GGA-PBE predicts that a neutral nitrogen vacancy (V_{N}) (next to 6 Hf) in Hf3NbN4 (Pm-3m) (32-atom cell) has a N(E) within ~0.4 eV of EF of 0.386 states/eV per atom.
PBE0@PBE gives a slab cut parallel to the (100) plane of ordered Ga0.8Al0.2P (about 9 Å thick ({310} on the underlying cubic axes), with B for the outermost Ga) a calculated band gap Eg of 2.20 eV.
HSE06@PBE gives a freestanding sheet of MoSeTe (P63mc) (3 layers) (remark: doubtful: the step to a band edge, which was taken from another method's bands, may not hold here) an electron affinity (EA) of 4.94 eV.
vdW-DF-cx predicts that RuPt (P-6m2) (remark: doubtful: it includes the strain energy of another functional's geometry) has a formation enthalpy of 0.13 eV atom⁻¹.
GGA-PBEsol predicts that the (11-20) surface of Sn2CGe (R3m) (7.8 Å film) has an electron affinity (EA) of 4.13 eV.
r2SCAN+rVV10 predicts that a substitutional antimony impurity at the tin site (Sb_{Sn}) in ordered Sn0.375Si0.125Ge0.5 (P-43m) (1 in 12) (remark: doubtful) has a N(E) within ~0.4 eV of EF of 0.143 states/eV per atom.
GGA-PBE gives the (11-20) surface of ordered Mg0.5Hg0.5O (P3m1) (5.1 Å film) an electron affinity (EA) of 3.58 eV.
SevenNet-l3i5 (machine-learned potential) gives the (100) surface of YRu2Si2 (I4/mmm) (6.2 Å film) a γ_surf of 2.16 J/m².